Calculated properties

formula & symmetry & case & theory & result \\
\hline
TiMo3 & Cmcm & on the lattice of TiV3 & HSE06 & density of states within about 0.2 eV of the Fermi energy 0.558 states/eV per atom \\
TiWPtAl3 & Amm2 & -2% uniaxial strain along [010] & AM05 & density of states within about 0.2 eV of the Fermi energy 0.317 states/eV per atom \\
LuNi$_{2}$B$_{2}$C & I4/mmm & +1.5% [001] uniaxial strain & SCAN+rVV10 & density of states within about 0.2 eV of the Fermi energy 0.483 states/eV per atom; energy difference ΔE with respect to the unstrained lattice 2.289 meV/atom; σ$_{uniaxial}$ (tensile > 0) 4.922 GPa \\
TiRu$_{5}$ & P-62m & - & HSE06 & density of states within about 0.2 eV of the Fermi energy 0.915 states/eV per atom \\